Simulation summary

DFT-PBEsol run on Ni6Zn2C (Fm-3m), (111) surface, 8.3 Å film (remark: doubtful) finished: average DOS within approximately ±0.2 eV of the Fermi level = 0.697 states/eV per atom
DFT-r2SCAN run on La3In2Ge (P-3m1), (10-10) surface, 9.3 Å film finished: average DOS within approximately ±0.2 eV of the Fermi level = 0.942 states/eV per atom
r²SCAN+SOC run on Sr2PdIn2 (C2/m) finished: average DOS within approximately ±0.2 eV of the Fermi level = 0.566 states/eV per atom
WC run on In (P4132), (001) slab, 8.1-Å-thick slab (remark: doubtful) finished: average DOS within approximately ±0.2 eV of the Fermi level = 0.426 states/eV per atom
MGGAC run on Hf2ZrNbN4 (P-6m2) finished: average DOS within approximately ±0.2 eV of the Fermi level = 0.361 states/eV per atom
DFT-r2SCAN run on LaNiSi2, (11-20) film, about 8 Å thick (on the ordered crystal's own axes) finished: average DOS within approximately ±0.2 eV of the Fermi level = 0.381 states/eV per atom
DFT-HSE06 run on Ca2Cu2Ga (Immm), (100) slab, 4.2-Å-thick slab finished: average DOS within approximately ±0.2 eV of the Fermi level = 0.426 states/eV per atom
optB88-vdW run on BaSrCuGe, film with its surfaces parallel to the (11-20) planes, roughly 9 angstroms thick, using the ordered phase's crystallographic axes, outermost barium atoms replaced by calcium finished: average DOS within approximately ±0.2 eV of the Fermi level = 0.690 states/eV per atom
DFT-PBEsol run on RuPdGa2, (110) film, about 9 Å thick, with Sn for the outermost Ga finished: average DOS within approximately ±0.2 eV of the Fermi level = 0.447 states/eV per atom
HISS run on ZrCo2Ni4 (I4/mmm), (101) slab, 11.0-Å-thick slab finished: average DOS within approximately ±0.2 eV of the Fermi level = 0.339 states/eV per atom, spin polarization P close to the Fermi level = -3.05 %, highest spin moment of any atom = 2.217 Bohr magnetons
DFT-r2SCAN run on LaScGa2 (Fm-3m), (110) slab, 12.5-Å-thick slab finished: average DOS within approximately ±0.2 eV of the Fermi level = 0.662 states/eV per atom
DFT-r2SCAN run on RuO2 (C2/m), (100) slab, 6.9-Å-thick slab finished: average DOS within approximately ±0.2 eV of the Fermi level = 0.638 states/eV per atom
r²SCAN+SOC run on AuAg2In (I4/mmm), (100) surface, 6.1 Å film finished: average DOS within approximately ±0.2 eV of the Fermi level = 0.327 states/eV per atom
DFT-PBEsol run on Au5Cu (P-62m) finished: average DOS within approximately ±0.2 eV of the Fermi level = 0.306 states/eV per atom
rev-vdW-DF2 run on SrRhAuGa2 (P4/nmm) finished: average DOS within approximately ±0.2 eV of the Fermi level = 0.434 states/eV per atom
MVS run on Ba2PdGa2, film with its surfaces parallel to the (001) planes, ≈11-Å-thick layer, indices in the ordered crystal's lattice basis finished: average DOS within approximately ±0.2 eV of the Fermi level = 0.779 states/eV per atom